Simulation summary

* RuSi (Pm-3m), vacancy-assisted Ta migration, on Si's site, paired with a vacancy of Si: r2SCAN meta-GGA (remark: not checked against measurements; may not be converged with the cell's size) vacancy–solute binding energy, positive for attraction 0.31 eV
* amorphous oxide with a metal composition of In:Ga:Zn = 3:1:1, O atom (of a hydroxyl; neighbours In at 2.17 Å (which has 5 O), In at 2.37 Å (6 O), In at 2.55 Å (6 O); H at 0.993 Å; 0.99 Å from the defect) at interstitial H (charge +1; as a hydroxyl; nearest metals In at 2.4 Å, Zn at 2.6 Å, In at 2.6 Å, In at 2.9 Å and Ga at 3.0 Å), 1 eV broadening, energy scale calibrated to ZnO's measured peak: LAK with a full core hole on r²SCAN geometries (remark: such values missed their lab check; a learned potential made the glass) X-ray absorption onset E_onset at the O K edge (0.25 Mb criterion) 532.79 eV, centroid energy of the O K-edge absorption spectrum between 528 and 548 eV 539.14 eV, energy position of peak 1 of 2 in the O K-edge X-ray absorption near-edge structure 538.2 eV, energy of the 2nd of 2 maxima in the oxygen K-edge X-ray absorption spectrum 546.0 eV
* a-HfO2 (6.7 OH/nm²), band of the O-H stretch of hydrogen-bonded OH bonded to two Hf (the lower in wavenumber of 2 such; one mode per cell) at the reacting site after the step O-H* + O-HfCl3* → (O)2HfCl2* + HCl (earlier: HfCl4 binds at O-H and loses Cl as HCl), 1.2 nm² cell: DFT (PBEsol) (remark: not checked against measurements; one small patch, and a learned potential made the glass; the product may have lower forms) IR band intensity per simulation cell (electric field along the surface normal) 34 km/mol
* clean GaN(10-10), band of the antisymmetric Ga-N stretch of N bonded to three Ga and Mo (the highest in wavenumber of 3 such; one mode per cell) at the reacting site after the step MoO2Cl2 → MoO2Cl* + Cl*, 1.0 nm² cell: rev-vdW-DF2 (remark: not checked against measurements; the product may have lower forms) IR band intensity per simulation cell (electric field along the surface normal) 0.1 km/mol
* Mo(N(CH3)2)4 on Mo(321) with 10.8 H atoms per nm² preadsorbed, 1.67 nm² cell: rev-vdW-DF2 q_ads (Bader) -0.32 e, adsorbate-induced work function change -1.67 eV, top harmonic vibrational frequency of the adsorbed species 3093 cm⁻¹
* amorphous oxide with a metal composition of In:Ga:Zn = 10:1:1, O atom (bonded to 3 In; 3.03 Å from the defect) at an O vacancy holding one H (charge +1; as H on metal; the missing O was bonded to 4 In; nearest metals In at 2.0 Å, In at 2.5 Å, In at 2.6 Å, In at 3.4 Å and In at 4.2 Å): HSE06 on r²SCAN geometries (remark: such values missed their lab check; a learned potential made the glass) ¹⁷O quadrupolar coupling constant C_Q 3.66 MHz
* splitting of SiHCH2CHCH2* into CH2CHCH2* + SiH* on the mixed cobalt/silicon-terminated CoSi2(110) surface: harmonic transition-state theory on r²SCAN+rVV10//rev-vdW-DF2 (remark: the same calculation in rev-vdW-DF2 missed its lab check on barriers; the surface itself rearranges) log10 of the forward rate constant in s⁻¹ at 200 °C 2.6, log10 of the forward rate constant in s⁻¹ at 300 °C 4.7, log10 of the forward rate constant in s⁻¹ at 400 °C 6.3
* amorphous SiO2 surface with 4.1 fluorine atoms per square nanometer, etch step (*O)2SiF2 + CF3(g) → (*O)SiF2• + *OCF3 (CF3• breaking the Si-O back bond, from the O side), at a site with one Si that starts bonded to F at 1.56, F at 1.58, O at 1.60 and O at 1.61 Å, whose 1.61 Å bond breaks, 1.45 nm² cell: r²SCAN+rVV10 (remark: one patch of a glass that a learned potential made; one site of one small amorphous model; the surface is metastable, as it has a lower form) d(O–C) of the new bond in the product 1.37 Å
* gas-phase ion-pair formation e⁻ + TeMe(OSiMe3) → Te(OSiMe3)⁻ + CH3⁺ + e⁻: PBE0-D3(BJ)//ωB97X-D3(BJ) (remark: not checked against measurements) 0 K thermochemical threshold energy 10.28 eV
* 4H-SiC(0001):H, one H per outermost Si atom, recoil ejection of SiH from the surface, kick along the outward normal to the group SiH as a whole, which has 3 Si-C bonds to the surface and whose Si lies 1.49 Å below the highest atom, 0.98 nm² cell at 0 K: r2SCAN meta-GGA (remark: not checked against measurements) energy to remove a neutral SiH fragment to infinity without any relaxation 10.27 eV
* amorphous oxide with a metal composition of In:Ga:Zn = 1:2:1, Ga atom (neighbours O at 1.83, 1.84 and 1.84 Å; H at 1.60 Å; nearest metal Zn at 2.93 Å; 1.6 Å from the defect) at an O vacancy holding two H (charge 0; as two H on metals; the missing O was bonded to 2 Ga and 1 Zn; nearest metals Zn at 1.7 Å, Ga at 1.9 Å, Ga at 2.1 Å, Ga at 3.1 Å and Zn at 3.3 Å): HSE06 ΔSCF on r²SCAN geometries (remark: not checked against measurements; a learned potential made the glass) Ga 2p chemical shift in binding energy, referenced to the average of all Ga sites in the defect-free film 0.28 eV
* N replacing O, plus added H, near the interface of an amorphous Al2O3 layer on amorphous In3GaZn2O8, 0.1 Å into the amorphous In3GaZn2O8 from interface 1: r2SCAN meta-GGA (remark: one site in one model; a metastable level in HSE06; the glass itself may hold the carrier; the passivant doesn't stay bonded at the defect; includes a wider rearrangement of the stack; its depth differs with its charge; the same calculation in HSE06 missed its lab check) defect level (+5/+4) above E_V of a-In3GaZn2O8 1.04 eV
* wurtzite ZnO (P63mc), Ag on Zn's site next to Si on Zn's site, charge +2, spin 1/2, about C1 symmetry, nucleus: Zn with 4 O at 1.96 to 2.02 Å, 2.95 Å from the atom with the most spin: HSE06 hybrid DFT (remark: the isotropic part lacks core polarization) isotropic hyperfine coupling constant of ⁶⁷Zn -6.02 MHz, axial hyperfine parameter b(⁶⁷Zn) (where A∥ = a + 2b) -0.82 MHz
* bcc W Σ3 (111)[1-10] symmetric tilt GB with Ta at the boundary, substituting for W, 2.87 solute atoms per nm²: PBEsol + Landauer transport (remark: the same calculation in r2SCAN missed its lab check on pure metals' clean boundaries; the functionals differ widely on the added resistance; may not be converged) additional specific resistance due to the solute -0.060 fΩ m², ASR (area-specific resistance) 1.35 fΩ m², mean reflection coefficient for electrons 55.6 %, Landauer–Büttiker conductance per unit area 0.4125 ×10¹⁵ S/m²
* (Sc, Sb) co-doped rutile TiO2 with 1 Sc and 1 Sb on Ti sites in 16 formula units, lowest arrangement found, stress-free, space group Fmm2, the ideal rutile cell's axes a ≤ b: r²SCAN+rVV10 (remark: not checked against measurements; functionals disagree on whether it's polar; the cell is polar, so this may be a frozen ferroelectric's response; its symmetry isn't settled; undoped rutile TiO2 comes out much too soft; includes local shifts around the defects) ionic polarization calculated from formal charges 3.6 μC/cm2
* reaction of ZrF3–OZr(OH)3 (model compound for ZrO2) with HF and the H3O⁺ ion that cleaves the Zr–O linkage in water, 3 further explicit waters, etchant at 1 mol/L, its parts already together, an alternative to the lowest path found, a path on which the metal first binds the new group: LC-ωPBE-D3(BJ)/SMD//B3LYP-D4 (remark: this method missed its lab check; the metal has fewer neighbors than in many solids, so may react far more easily than its film; the metal may hold too few waters; ωB97M-V's barriers on metals are below measured ones; forms with a further bridge, which can be much lower, were left out) effective activation Gibbs energy at 25 °C (maximum rise above the lowest preceding minimum, reactants included) 43.3 kJ/mol